{"formula": "rhombohedral Mg2Co3AlS8 (magnesium cobalt aluminum sulfide)", "sg": "R-3m, #166", "xc": "DFT-r2SCAN", "κL along a at 300 K (BTE, r2SCAN) [W/mK]": 18.73, "b-axis lattice thermal conductivity at 300 K from the Boltzmann transport equation with r2SCAN [W/mK]": 18.73, "κL along c at 300 K (r2SCAN-BTE) [W/mK]": 17.30, "mean free path above which phonons carry half of the heat at 300 K (Boltzmann transport, r²SCAN) [nm]": 109.3, "isotopically pure average lattice thermal conductivity at 300 K (r2SCAN, BTE) [W/mK]": 18.51, "relative weight of four-phonon processes in the scattering of heat-conducting phonons at 300 K (r2SCAN Boltzmann transport) [%]": 3.4}
{"formula": "tetragonal MgInAlS4 (magnesium indium aluminum sulfide)", "sg": "I-4, #82", "xc": "r²SCAN+rVV10", "κL along a at 300 K (BTE, r2SCAN) [W/mK]": 6.58, "b-axis lattice thermal conductivity at 300 K from the Boltzmann transport equation with r2SCAN [W/mK]": 6.58, "κL along c at 300 K (r2SCAN-BTE) [W/mK]": 8.80, "mean free path above which phonons carry half of the heat at 300 K (Boltzmann transport, r²SCAN) [nm]": 103.9, "isotopically pure average lattice thermal conductivity at 300 K (r2SCAN, BTE) [W/mK]": 7.36, "relative weight of four-phonon processes in the scattering of heat-conducting phonons at 300 K (r2SCAN Boltzmann transport) [%]": 8.8}
{"formula": "rhombohedral ordered Mg0.5Hg0.5O", "sg": "R-3m, #166", "xc": "DFT-r2SCAN", "κL along a at 300 K (BTE, r2SCAN) [W/mK]": 18.07, "b-axis lattice thermal conductivity at 300 K from the Boltzmann transport equation with r2SCAN [W/mK]": 18.07, "κL along c at 300 K (r2SCAN-BTE) [W/mK]": 28.94, "mean free path above which phonons carry half of the heat at 300 K (Boltzmann transport, r²SCAN) [nm]": 40.5, "isotopically pure average lattice thermal conductivity at 300 K (r2SCAN, BTE) [W/mK]": 22.16, "relative weight of four-phonon processes in the scattering of heat-conducting phonons at 300 K (r2SCAN Boltzmann transport) [%]": 8.3}
{"formula": "tetragonal Li2CdSnS4 (lithium cadmium tin sulfide)", "sg": "I-42m, #121", "xc": "r²SCAN+rVV10", "κL along a at 300 K (BTE, r2SCAN) [W/mK]": 8.73, "b-axis lattice thermal conductivity at 300 K from the Boltzmann transport equation with r2SCAN [W/mK]": 8.73, "κL along c at 300 K (r2SCAN-BTE) [W/mK]": 4.54, "mean free path above which phonons carry half of the heat at 300 K (Boltzmann transport, r²SCAN) [nm]": 65.4, "isotopically pure average lattice thermal conductivity at 300 K (r2SCAN, BTE) [W/mK]": 7.62, "Γ_4ph/Γ_total of heat-carrying phonons (r2SCAN+vdW, 300 K) [%]": 15.2}
{"formula": "tetragonal BeGeP2", "sg": "I-42d, #122", "xc": "r²SCAN+rVV10", "κL along a at 300 K (BTE, r2SCAN) [W/mK]": 65.95, "b-axis lattice thermal conductivity at 300 K from the Boltzmann transport equation with r2SCAN [W/mK]": 65.95, "κL along c at 300 K (r2SCAN-BTE) [W/mK]": 69.01, "mean free path above which phonons carry half of the heat at 300 K (Boltzmann transport, r²SCAN) [nm]": 517.2, "isotopically pure average lattice thermal conductivity at 300 K (r2SCAN, BTE) [W/mK]": 80.25, "relative weight of four-phonon processes in the scattering of heat-conducting phonons at 300 K (r2SCAN Boltzmann transport) [%]": 5.3}
{"formula": "MgHgTeSe", "sg": "R3m", "xc": "r²SCAN+rVV10", "κL along a at 300 K (BTE, r2SCAN) [W/mK]": 1.93, "b-axis lattice thermal conductivity at 300 K from the Boltzmann transport equation with r2SCAN [W/mK]": 1.93, "κL along c at 300 K (r2SCAN-BTE) [W/mK]": 0.91, "mean free path above which phonons carry half of the heat at 300 K (Boltzmann transport, r²SCAN) [nm]": 10.9, "isotopically pure average lattice thermal conductivity at 300 K (r2SCAN, BTE) [W/mK]": 1.62, "relative weight of four-phonon processes in the scattering of heat-conducting phonons at 300 K (r2SCAN Boltzmann transport) [%]": 36.0}
{"formula": "MgBePb2As4", "sg": "I-4", "xc": "r²SCAN+rVV10", "remark": "without scattering by electrons", "κL along a at 300 K (BTE, r2SCAN) [W/mK]": 8.51, "b-axis lattice thermal conductivity at 300 K from the Boltzmann transport equation with r2SCAN [W/mK]": 8.51, "κL along c at 300 K (r2SCAN-BTE) [W/mK]": 7.57, "isotopically pure average lattice thermal conductivity at 300 K (r2SCAN, BTE) [W/mK]": 8.23, "max. principal κL (300 K, BTE, r2SCAN) [W/mK]": 8.51}
{"formula": "monoclinic ordered SnTe0.25Se0.75", "sg": "Pm, #6", "xc": "r²SCAN+rVV10", "κL along a at 300 K (BTE, r2SCAN) [W/mK]": 1.01, "b-axis lattice thermal conductivity at 300 K from the Boltzmann transport equation with r2SCAN [W/mK]": 2.23, "κL along c at 300 K (r2SCAN-BTE) [W/mK]": 0.58, "mean free path above which phonons carry half of the heat at 300 K (Boltzmann transport, r²SCAN) [nm]": 12.0, "isotopically pure average lattice thermal conductivity at 300 K (r2SCAN, BTE) [W/mK]": 1.30, "relative weight of four-phonon processes in the scattering of heat-conducting phonons at 300 K (r2SCAN Boltzmann transport) [%]": 14.8}
{"formula": "tetragonal Tl2CdSnTe4 (thallium cadmium tin telluride)", "sg": "I-42m, #121", "xc": "r²SCAN+rVV10", "κL along a at 300 K (BTE, r2SCAN) [W/mK]": 0.25, "b-axis lattice thermal conductivity at 300 K from the Boltzmann transport equation with r2SCAN [W/mK]": 0.25, "κL along c at 300 K (r2SCAN-BTE) [W/mK]": 0.59, "mean free path above which phonons carry half of the heat at 300 K (Boltzmann transport, r²SCAN) [nm]": 3.8, "isotopically pure average lattice thermal conductivity at 300 K (r2SCAN, BTE) [W/mK]": 0.37, "relative weight of four-phonon processes in the scattering of heat-conducting phonons at 300 K (r2SCAN Boltzmann transport) [%]": 29.0}
{"formula": "cubic pyrochlore Y2Ge2O7", "xc": "DFT-r2SCAN", "κL along a at 300 K (BTE, r2SCAN) [W/mK]": 7.61, "b-axis lattice thermal conductivity at 300 K from the Boltzmann transport equation with r2SCAN [W/mK]": 7.61, "κL along c at 300 K (r2SCAN-BTE) [W/mK]": 7.61, "mean free path above which phonons carry half of the heat at 300 K (Boltzmann transport, r²SCAN) [nm]": 64.5, "isotopically pure average lattice thermal conductivity at 300 K (r2SCAN, BTE) [W/mK]": 7.64, "relative weight of four-phonon processes in the scattering of heat-conducting phonons at 300 K (r2SCAN Boltzmann transport) [%]": 7.9}
{"formula": "cubic MgS (magnesium sulfide)", "sg": "F-43m, #216", "xc": "DFT-r2SCAN", "κL along a at 300 K (BTE, r2SCAN) [W/mK]": 43.27, "b-axis lattice thermal conductivity at 300 K from the Boltzmann transport equation with r2SCAN [W/mK]": 43.27, "κL along c at 300 K (r2SCAN-BTE) [W/mK]": 43.27, "mean free path above which phonons carry half of the heat at 300 K (Boltzmann transport, r²SCAN) [nm]": 65.4, "isotopically pure average lattice thermal conductivity at 300 K (r2SCAN, BTE) [W/mK]": 45.95, "relative weight of four-phonon processes in the scattering of heat-conducting phonons at 300 K (r2SCAN Boltzmann transport) [%]": 11.9}
{"formula": "BiScO3", "sg": "C2/c", "xc": "DFT-r2SCAN", "κL along a at 300 K (BTE, r2SCAN) [W/mK]": 2.70, "b-axis lattice thermal conductivity at 300 K from the Boltzmann transport equation with r2SCAN [W/mK]": 2.25, "κL along c at 300 K (r2SCAN-BTE) [W/mK]": 2.30, "mean free path above which phonons carry half of the heat at 300 K (Boltzmann transport, r²SCAN) [nm]": 11.5, "isotopically pure average lattice thermal conductivity at 300 K (r2SCAN, BTE) [W/mK]": 2.47, "relative weight of four-phonon processes in the scattering of heat-conducting phonons at 300 K (r2SCAN Boltzmann transport) [%]": 15.3}
{"formula": "orthorhombic Gd2HfO5 (gadolinium hafnium oxide)", "sg": "Cmcm, #63", "xc": "DFT-r2SCAN", "remark": "without scattering by spins", "κL along a at 300 K (BTE, r2SCAN) [W/mK]": 9.74, "b-axis lattice thermal conductivity at 300 K from the Boltzmann transport equation with r2SCAN [W/mK]": 6.55, "κL along c at 300 K (r2SCAN-BTE) [W/mK]": 11.17, "isotopically pure average lattice thermal conductivity at 300 K (r2SCAN, BTE) [W/mK]": 9.19, "max. principal κL (300 K, BTE, r2SCAN) [W/mK]": 11.17}
{"formula": "tetragonal ordered In0.5Al0.5Sb", "sg": "P-4m2, #115", "xc": "r²SCAN+rVV10", "κL along a at 300 K (BTE, r2SCAN) [W/mK]": 17.39, "b-axis lattice thermal conductivity at 300 K from the Boltzmann transport equation with r2SCAN [W/mK]": 17.39, "κL along c at 300 K (r2SCAN-BTE) [W/mK]": 13.75, "mean free path above which phonons carry half of the heat at 300 K (Boltzmann transport, r²SCAN) [nm]": 233.4, "isotopically pure average lattice thermal conductivity at 300 K (r2SCAN, BTE) [W/mK]": 16.30, "Γ_4ph/Γ_total of heat-carrying phonons (r2SCAN+vdW, 300 K) [%]": 17.6}
{"formula": "PtS", "sg": "P42/mmc", "xc": "DFT-r2SCAN", "κL along a at 300 K (BTE, r2SCAN) [W/mK]": 75.92, "b-axis lattice thermal conductivity at 300 K from the Boltzmann transport equation with r2SCAN [W/mK]": 75.92, "κL along c at 300 K (r2SCAN-BTE) [W/mK]": 73.60, "mean free path above which phonons carry half of the heat at 300 K (Boltzmann transport, r²SCAN) [nm]": 189.4, "isotopically pure average lattice thermal conductivity at 300 K (r2SCAN, BTE) [W/mK]": 78.88, "r2SCAN four-phonon scattering fraction for heat-carrying modes at 300 K [%]": 9.1}
{"formula": "tetragonal BeInAlTe4 (beryllium indium aluminum telluride)", "sg": "I-4, #82", "xc": "DFT-r2SCAN", "κL along a at 300 K (BTE, r2SCAN) [W/mK]": 5.59, "b-axis lattice thermal conductivity at 300 K from the Boltzmann transport equation with r2SCAN [W/mK]": 5.59, "κL along c at 300 K (r2SCAN-BTE) [W/mK]": 5.55, "mean free path above which phonons carry half of the heat at 300 K (Boltzmann transport, r²SCAN) [nm]": 100.2, "isotopically pure average lattice thermal conductivity at 300 K (r2SCAN, BTE) [W/mK]": 5.70, "relative weight of four-phonon processes in the scattering of heat-conducting phonons at 300 K (r2SCAN Boltzmann transport) [%]": 6.1}
{"formula": "tetragonal ordered GaSb0.75P0.25", "sg": "I-42m, #121", "xc": "r²SCAN+rVV10", "κL along a at 300 K (BTE, r2SCAN) [W/mK]": 21.06, "b-axis lattice thermal conductivity at 300 K from the Boltzmann transport equation with r2SCAN [W/mK]": 21.06, "κL along c at 300 K (r2SCAN-BTE) [W/mK]": 17.64, "mean free path above which phonons carry half of the heat at 300 K (Boltzmann transport, r²SCAN) [nm]": 226.2, "isotopically pure average lattice thermal conductivity at 300 K (r2SCAN, BTE) [W/mK]": 20.39, "relative weight of four-phonon processes in the scattering of heat-conducting phonons at 300 K (r2SCAN Boltzmann transport) [%]": 13.0}
{"formula": "tetragonal Ga2SiSe", "sg": "I-42d, #122", "xc": "DFT-r2SCAN", "κL along a at 300 K (BTE, r2SCAN) [W/mK]": 11.78, "b-axis lattice thermal conductivity at 300 K from the Boltzmann transport equation with r2SCAN [W/mK]": 11.78, "κL along c at 300 K (r2SCAN-BTE) [W/mK]": 10.69, "mean free path above which phonons carry half of the heat at 300 K (Boltzmann transport, r²SCAN) [nm]": 114.3, "isotopically pure average lattice thermal conductivity at 300 K (r2SCAN, BTE) [W/mK]": 11.69, "relative weight of four-phonon processes in the scattering of heat-conducting phonons at 300 K (r2SCAN Boltzmann transport) [%]": 9.4}
{"formula": "Bi3Al5O12", "sg": "Ia-3d", "xc": "DFT-r2SCAN", "κL along a at 300 K (BTE, r2SCAN) [W/mK]": 2.19, "b-axis lattice thermal conductivity at 300 K from the Boltzmann transport equation with r2SCAN [W/mK]": 2.19, "κL along c at 300 K (r2SCAN-BTE) [W/mK]": 2.19, "mean free path above which phonons carry half of the heat at 300 K (Boltzmann transport, r²SCAN) [nm]": 12.7, "isotopically pure average lattice thermal conductivity at 300 K (r2SCAN, BTE) [W/mK]": 2.20, "relative weight of four-phonon processes in the scattering of heat-conducting phonons at 300 K (r2SCAN Boltzmann transport) [%]": 20.3}
{"formula": "tetragonal ordered Cd0.5Zn0.5Se", "sg": "P-4m2, #115", "xc": "r²SCAN+rVV10", "κL along a at 300 K (BTE, r2SCAN) [W/mK]": 6.92, "b-axis lattice thermal conductivity at 300 K from the Boltzmann transport equation with r2SCAN [W/mK]": 6.92, "κL along c at 300 K (r2SCAN-BTE) [W/mK]": 6.05, "mean free path above which phonons carry half of the heat at 300 K (Boltzmann transport, r²SCAN) [nm]": 95.3, "isotopically pure average lattice thermal conductivity at 300 K (r2SCAN, BTE) [W/mK]": 6.77, "relative weight of four-phonon processes in the scattering of heat-conducting phonons at 300 K (r2SCAN Boltzmann transport) [%]": 20.0}
{"formula": "orthorhombic Ca2CuCoN2 (calcium copper cobalt nitride)", "sg": "Pmmm, #47", "xc": "DFT-r2SCAN", "remark": "without scattering by spins", "κL along a at 300 K (BTE, r2SCAN) [W/mK]": 29.29, "b-axis lattice thermal conductivity at 300 K from the Boltzmann transport equation with r2SCAN [W/mK]": 19.79, "κL along c at 300 K (r2SCAN-BTE) [W/mK]": 6.22, "isotopically pure average lattice thermal conductivity at 300 K (r2SCAN, BTE) [W/mK]": 18.85, "max. principal κL (300 K, BTE, r2SCAN) [W/mK]": 29.29}
{"formula": "CaTeO4", "sg": "Pbcn", "xc": "DFT-r2SCAN", "κL along a at 300 K (BTE, r2SCAN) [W/mK]": 4.97, "b-axis lattice thermal conductivity at 300 K from the Boltzmann transport equation with r2SCAN [W/mK]": 4.24, "κL along c at 300 K (r2SCAN-BTE) [W/mK]": 7.74, "mean free path above which phonons carry half of the heat at 300 K (Boltzmann transport, r²SCAN) [nm]": 53.3, "isotopically pure average lattice thermal conductivity at 300 K (r2SCAN, BTE) [W/mK]": 5.73, "relative weight of four-phonon processes in the scattering of heat-conducting phonons at 300 K (r2SCAN Boltzmann transport) [%]": 3.0}
{"formula": "Zn2GeSiAs4", "sg": "I-4", "xc": "DFT-r2SCAN", "κL along a at 300 K (BTE, r2SCAN) [W/mK]": 19.42, "b-axis lattice thermal conductivity at 300 K from the Boltzmann transport equation with r2SCAN [W/mK]": 19.42, "κL along c at 300 K (r2SCAN-BTE) [W/mK]": 19.18, "mean free path above which phonons carry half of the heat at 300 K (Boltzmann transport, r²SCAN) [nm]": 243.9, "isotopically pure average lattice thermal conductivity at 300 K (r2SCAN, BTE) [W/mK]": 20.02, "relative weight of four-phonon processes in the scattering of heat-conducting phonons at 300 K (r2SCAN Boltzmann transport) [%]": 8.9}
{"formula": "tilasite (CaMg(AsO4)F)", "xc": "DFT-r2SCAN", "κL along a at 300 K (BTE, r2SCAN) [W/mK]": 2.64, "b-axis lattice thermal conductivity at 300 K from the Boltzmann transport equation with r2SCAN [W/mK]": 2.34, "κL along c at 300 K (r2SCAN-BTE) [W/mK]": 2.22, "mean free path above which phonons carry half of the heat at 300 K (Boltzmann transport, r²SCAN) [nm]": 3.6, "isotopically pure average lattice thermal conductivity at 300 K (r2SCAN, BTE) [W/mK]": 2.46, "relative weight of four-phonon processes in the scattering of heat-conducting phonons at 300 K (r2SCAN Boltzmann transport) [%]": 16.5}